the aqueous cleavage of the Si-O bond of Si(OH)3-OB(OH)3⁻ (a cluster model of borosilicate glass) by HF with HCl, 3 further explicit waters, etchant at 1 mol/L, its parts already together, associative path by r²SCAN-D4/SMD//B3LYP-D4 (remark: this method missed its lab check; the change with temperature is unreliable) → log10 of the Eyring rate constant per bond (s⁻¹) at 80 °C and 1 M preassociated etchant 6.1
hydroxylated anatase TiO2(001) (4.7 terminal OH nm⁻²), reaction O-H* + Sn(NMe2)4 → O-Sn(NMe2)3* + HNMe2 (first ligand exchange), 1.28 nm² supercell by rev-vdW-DF2//r²SCAN+rVV10 (remark: r2SCAN+rVV10 missed its lab check on barriers; a barrierless path may exist; a higher saddle may lie on the way; other bonds change too; the saddle covers only a later part of the step; the saddle covers only part of the step) → barrier for the back reaction of the adsorbed products 0.43 eV
monoclinic ZrO2 (P21/c), Cl on O's site next to Si on Zr's site, charge 0, spin 1/2, on the O site with 3 Zr at a mean 2.09 Å, about C1 symmetry by DD-PBE0 on HSE06 geometries (remark: this charge is never the stable one) → integrated spin density summed over all Cl sites 0.01 electrons, integrated spin density summed over all O sites 0.29 electrons, integrated spin density summed over all Si sites 0.00 electrons, integrated spin density summed over all Zr sites 0.70 electrons
a-SiO2 (low density) containing one interstitial Ni atom, charge state +1, averaged over cells by r2SCAN (remark: the glass is a bond-switching model) → atoms-in-molecules charge of Ni in the pre-migration state 0.77 e, total magnetic moment in the initial state of migration 1 Bohr magnetons, distance between Ni and the closest neighboring atom in the initial configuration for migration 2.02 angstrom, glass strain energy at the initial minimum of the migration path 0.59 eV
the reaction Ni(CH2CHCH2)(Cp)* → Ni(Cp)* + CH2CHCH2* on Ni-terminated δ-Ni2Si(100) (axes b < a < c) precovered with 7.6 H per nm², 1.05 nm² cell by harmonic transition-state theory on r²SCAN+rVV10//rev-vdW-DF2 (remark: the same calculation in rev-vdW-DF2 missed its lab check on clean surfaces' barriers; the layer rearranges into a higher form than its reference, and a lower one may exist; close to its periodic image, so may depend on the cell's size; a lower path may have been missed; only an estimate, as no saddle converged; may be too fast, as any rise to the separated fragments isn't counted) → log10(sr) at 300 °C, with sr the reactive sticking coefficient without blocking by the layer 0.0
aqueous [Mo(H3SiO4)(H2O)5]²⁺ ion, octahedral, quartet, ligand bound by 1 O, protonated at O ×3; ligand, in any protonation state: silicate by ωB97M-V/SMD//B3LYP-D4 with no outer waters → WBI(Mo–O_ligand) 0.60, WBI_min(Mo–OH2) 0.31, greatest Mo–Ow Wiberg index among the water ligands 0.37
ordered Hf0.5Zr0.5O2 (Pc), H in an interstitial position paired with a Ta-on-Hf substitution (H_i–Ta_Hf), polar orthorhombic phase, Hf and Zr in alternate (001) planes, charge -1, C1 symmetry, local vibrational mode: the 2nd highest of 3 by RPBE at r²SCAN's lattice → harmonic wavenumber ν̃ 1413 cm-1
oxygen-vacancy–nitrogen complex near the interface of a-SiO2-capped β-Ga2O3(-201), 1.0 Å into β-Ga2O3 from interface 1 by HSE06 (remark: one site in one model; not checked against measurements) → passivation reaction energy (negative if exothermic) exchanging atoms with N2 molecules (Fermi level at mid-gap of β-Ga2O3) 1.74 eV, passivation reaction energy (negative if exothermic) from NH3, releasing 3/2 H2 (Fermi level at mid-gap of β-Ga2O3) 2.86 eV
Ca/Ge co-substituted GaN in the layered hexagonal phase, kept flat, with cation-site fractions of 4.17% and 4.17%, respectively, 0 GPa, Ga44Ca2Ge2N48 quasirandom supercell, single configuration by LDA (remark: not checked against measurements) → energy referenced to the wurtzite polymorph 454.0 meV per formula unit
amorphous form of In2O3, In atom (neighbours O at 2.07, 2.09, 2.17, 2.18 and 2.30 Å; nearest metal In at 3.14 Å; 5.12 Å from the defect) at an O vacancy with one H 3.3 Å away (charge 0; as H on metal; the missing O was bonded to 3 In; the metals nearest to the vacant site are In at 1.6 Å, In at 2.1 Å, In at 2.4 Å, In at 3.1 Å and In at 3.8 Å) by r2SCAN (remark: not checked against measurements; a learned potential made the glass; this method's Ga and In couplings were 30 to 70% too small in two measured radicals; the isotropic part lacks core polarization; this form is never the stable one in HSE06) → ¹¹⁵In Fermi contact hyperfine coupling 117 MHz, principal ¹¹⁵In hyperfine coupling constant of least magnitude 114 MHz, ¹¹⁵In HFCC (intermediate-magnitude principal component) 115 MHz, ¹¹⁵In A-tensor principal value (largest by absolute value) 123 MHz
GaF3(01-12) slab at its fivefold-coordinated site, reaction Ga* + 3 F* + 2 Hacnac(g) → Ga vacancy + GaF(acnac)2(g) + 2 HF(g) (acnac = 4-iminopent-2-en-2-olate) at a top Ga atom (originally bonded to 5 F), 2.01 nm² supercell by r²SCAN+rVV10 (remark: this method missed its lab check on which materials etch) → overall reaction energy per atom removed 3.54 eV
gas-phase ligand exchange MoCp2Cl2 + Al(CH3)3 → Mo(CH3)Cp2Cl + Al(CH3)2Cl by transition-state theory with Eckart tunneling on ωB97M-V//ωB97X-D3(BJ) (remark: not checked against measurements; spin-contaminated; a far lower saddle may exist; another path may be far faster) → high-pressure-limit log₁₀(reaction efficiency per collision) at 100 °C -9.8, high-pressure-limit log₁₀(reaction efficiency per collision) at 200 °C -9.1, high-pressure-limit log₁₀(reaction efficiency per collision) at 300 °C -8.6, high-pressure-limit log₁₀(reaction efficiency per collision) at 400 °C -8.2
clean AlSb(110), neutral N atom on Sb's site, 1.61 nm² cell by ωB97M-V//r²SCAN+rVV10 (remark: r2SCAN+rVV10 missed its lab check) → surface segregation energy from the 6th atomic layer, negative if favorable -1.02 eV, segregation energy from the sixth atomic layer to the second atomic layer, negative if favourable -0.65 eV, segregation energy from the sixth atomic layer to the third atomic layer, negative if favourable 0.03 eV
β-Si3N4(0001) surface with 6.0 Si-H and 6.0 NH groups per nm², etch step (*N)2(*NH)SiH + HF(g) + HF(g) → (*N)2SiHF···*NH2 + HF(g) (HF adding across the Si-N back bond (to *NH), with a second HF as the proton's relay), cell area 1.50 nm² by HSE06-D3(BJ)//r²SCAN+rVV10 with a CCSD(T) cluster correction (remark: not checked against measurements) → combined adsorption energy E_ads of both molecules in the pre-reaction complex (negative if favourable) -0.80 eV, overall reaction energy (isolated reactants to isolated products) 0.11 eV, ΔE_rxn from isolated reactants to adsorbed products (before desorption) -0.31 eV, desorption energy of the gas-phase product 0.43 eV
cubic BN (F-43m) with C on 3.12% of the B sites (2.7×10²¹ cm⁻³), periodic array of neutral dopants, at the undoped r2SCAN lattice, site symmetry 3m, no spin-orbit coupling by LAK on r²SCAN geometries (remark: not checked against measurements; the valence band edge is ill-defined) → computed average minority-spin in-gap impurity band energy relative to the VBM 0.14 eV, computed minimum energy E_min of the impurity-derived minority-spin gap states (vs. VBM) -0.23 eV, computed height of the minority-spin in-gap dopant band top above the VB edge 0.52 eV, minority-spin in-gap impurity band filling 100 %, weight of the minority-spin in-gap impurity states on the C site 5 %, contribution of the atoms neighboring C to the minority-spin in-gap impurity band 42 %
bare Al(111), ordered monolayer of the thiol C6H6S (R-SH → RS* + ½ H2, R = phenyl) by BEEF-vdW on rev-vdW-DF2 geometries (remark: not checked against measurements; a thicker slab binds a little more weakly; a small difference, which magnifies errors) → differential reaction energy per molecule from 3.63 to 4.15 molecules/nm² (negative = favorable) -0.6 eV, differential reaction energy per molecule from 4.15 to 4.84 molecules/nm² (negative = favorable) -0.1 eV
the aqueous cleavage of the Si-O bond of Si(C6H5)(OH)2-OSiH3 (a cluster model of a low-k film or a silane's monolayer) by HF with H3O⁺, 3 further explicit waters, etchant at 1 mol/L, its parts already together, associative path by ωB97M-V/C-PCM//B3LYP-D4 (remark: this method missed its lab check) → free energy of adduct intermediate IM3 with respect to the isolated reactants at 25 °C 37.6 kJ mol⁻¹, ΔG(separated reactants → product complex) at 25 °C 6.6 kJ mol⁻¹
β-Ga2O3 (C2/m) with Se on 4.17% of the Ga sites (1.6×10²¹ cm⁻³), periodic array of neutral dopants, site beside 4 O, at the undoped r2SCAN lattice, site symmetry m, no spin-orbit coupling by HSE06 on r²SCAN geometries (remark: not checked against measurements; another form is close in energy, and other methods may prefer it) → dopant-induced shift of the lowest split conduction-band-edge level in the minority spin channel -3.221 eV, weight of the conduction band minimum (CBM) state in its lowest split level, minority spin 12 %, minority-spin CB edge shift (doped − undoped), second-lowest split level 0.275 eV, minority-spin spectral weight of the second-lowest level of the split conduction band edge 85 %
gallium monoarsenide, N-on-As substitution paired with a Ga-on-As antisite defect (N_As–Ga_As), charge 0, spin 1, about Cs symmetry, nucleus: As with 4 Ga at 2.45 to 2.52 Å, 3.91 Å from the atom with the most spin, mean of 2 alike by r²SCAN on HSE06 geometries (remark: the ground state is unsure) → eQV_zz/h at the ⁷⁵As nucleus 27.2 MHz, N↑ − N↓ in the atom's Voronoi cell 0.058 electrons
a-InGaO (In:Ga = 1:2), O atom (neighbours Ga at 1.85 Å (which has 5 O), Ga at 1.98 Å (5 O), In at 2.23 Å (6 O)), melt-quench model no. 7, without defects, 1 eV smearing, energy calibration from the experimental ZnO peak position by LAK with a full core hole on r²SCAN geometries (remark: such values missed their lab check; a learned potential made the glass) → O K-edge XAS peak position (5th of 5 peaks) 546.5 eV
an SnS-type monolayer of PbGeSSe (Ge and S above, Pb and Se below), relaxed from a polar start by LDA (remark: not checked against measurements) → effective charge per metal atom averaged over the polar displacement 4.3 e
beta-Ga2O3 (C2/m), Al on Ga's site next to Be on Ga's site, charge 0, spin 1/2, on the Ga site with 4 O at a mean 1.84 Å and the Ga site with 6 O at a mean 2.00 Å, about C1 symmetry, nucleus: O with 1 Be at 1.60 Å and 2 Ga at 1.83 to 1.94 Å, 2.7 Å from the atom with the most spin, the lower in isotropic coupling's size of 2 such by HSE06 → atomic p spin population ρp (PAW sphere) 0.019 electrons
wurtzite AlN (P63mc), Hf on Al's site next to Si on Al's site, charge +1, spin 1/2, about C1 symmetry, nucleus: Al with 4 N at 1.88 to 1.91 Å, 5.33 Å from the atom with the most spin by DD-PBE0 on HSE06 geometries (remark: sensitive to the k-mesh; rough, as it's sensitive to the k-mesh; the isotropic part lacks core polarization) → isotropic hyperfine parameter a for ²⁷Al 15.8 MHz, ²⁷Al anisotropic hyperfine constant b (A∥ = a + 2b) 0.69 MHz
SiH3SiH2SiH2 on Co/Si-terminated CoSi(100) with preadsorbed acac (2.6 nm⁻²), 1.56 nm² cell, acac: acetylacetonate by rev-vdW-DF2 → shortest Si-Co distance (adsorbate Si, surface Co) 2.26 angstrom, shortest Si(adsorbate)–Si(surface) bond length 2.44 angstrom, shortest H-Co distance (adsorbate H, surface Co) 1.52 angstrom, longest silicon-hydrogen bond length in the adsorbate 1.86 angstrom, max. Si-Si bond length (adsorbate) 2.62 angstrom